DFT results

With r²SCAN+D3(BJ), we obtain for C6H4Br2S (P21/c, #14) (remark: doubtful) an electron band mass of 3.65 m0.

Calculations on Cu2CdGeTe4 (Ama2, #40) with MACE-MPA-0 (machine-learned potential) yield a polycrystalline shear modulus in the Voigt-Reuss-Hill approximation of 11.24 GPa, an isotropic Young's modulus in the Voigt–Reuss–Hill (VRH) scheme of 30.70 GPa, a highest phonon frequency at q = 0 for the cell used in the calculation of 180.6 cm⁻¹, a total energy with respect to the I-42m-ordered phase of 53.59 meV/atom, a Hill-averaged Poisson ratio of 0.366 and a longitudinal sound velocity v_l (polycrystalline) of 3.062 km/s.

With PBEsol, we obtain for Cs4Ge2Cl4IBr3 (Amm2) (remark: without LO-TO splitting) a highest-frequency Γ mode without LO–TO splitting of 231 cm⁻¹.

Calculations on Nb3VO10 (P1) (-1.6% biaxial strain in the (001) plane) with PET-OMAD-S (machine-learned potential) yield an energy relative to the unstrained structure of 3.844 meV/atom and an average in-plane normal stress (+ tensile, − compressive) of -3.462 GPa.